Computed values

Formula	Symmetry	System	Theory	Remark	Result
PdAuSb2	P-3m1	-	DFT-PBEsol	-	N(E) within ~0.2 eV of EF 0.400 states/eV per atom; mean magnitude of the group velocity on the Fermi surface 7.451 10⁵ m/s; arithmetic mean of the Voigt and Reuss shear moduli 20.50 GPa; VRH-averaged elastic modulus E 57.81 GPa; C11 133.1 GPa; C12 105.7 GPa
CaMg2Au2	I4/mmm	-	SCAN	-	N(E) within ~0.2 eV of EF 0.410 states/eV per atom
Hf2Si3C4Ge	R3m	pressurized to 6 GPa	DFT-HSE06	-	N(E) within ~0.2 eV of EF 0.239 states/eV per atom
Ti4ZnC2Sb	P-6m2	-	vdW-DF-cx	-	N(E) within ~0.2 eV of EF 0.534 states/eV per atom
RuCoAl	Cmcm	-	DFT (LDA)	-	N(E) within ~0.2 eV of EF 1.149 states/eV per atom; spin polarization near the Fermi level -25.64 %; largest single-site spin moment (m_max) 1.448 μB
ZrNbMo	Imma	-	DFT-PBEsol	-	N(E) within ~0.2 eV of EF 1.002 states/eV per atom; arithmetic mean of the Voigt and Reuss shear moduli 54.19 GPa; VRH-averaged elastic modulus E 147.3 GPa; Drude plasma energy ħω_p averaged over directions 4.583 eV; orientation-averaged ρλ product 10.57 10⁻¹⁶ Ω m²; Voigt-Reuss-Hill Poisson ratio ν_VRH 0.359
CrFeCoSn	F-43m	-	OFR2	doubtful: the cells may be in different spin or electronic states, so their differences needn't come from the stated change	N(E) within ~0.2 eV of EF 1.155 states/eV per atom; mean magnitude of the group velocity on the Fermi surface 2.339 10⁵ m/s; spin polarization near the Fermi level -39.85 %; largest single-site spin moment (m_max) 2.826 μB
LuCoIrGe2	I-4m2	+1.5% (001) biaxial strain	r2SCAN+SOC	-	N(E) within ~0.2 eV of EF 0.416 states/eV per atom; energy relative to the unstrained structure 6.041 meV atom⁻¹; mean in-plane stress σ∥ (positive = tensile) 3.796 GPa
Hf2NbTiN4	Pmm2	-	mBEEF	-	N(E) within ~0.2 eV of EF 0.347 states/eV per atom
Mo2VC	P63/mmc	-	r2SCAN+D3(BJ)	-	N(E) within ~0.2 eV of EF 0.559 states/eV per atom; spin polarization near the Fermi level 22.68 %; largest single-site spin moment (m_max) 1.158 μB
LaAuZn2Sn	I4mm	on the lattice of SrAuZn2Sn	WC	-	N(E) within ~0.2 eV of EF 0.425 states/eV per atom
V2MoRe	F-43m	-	DFT-PBEsol	-	N(E) within ~0.2 eV of EF 0.479 states/eV per atom; mean magnitude of the group velocity on the Fermi surface 5.765 10⁵ m/s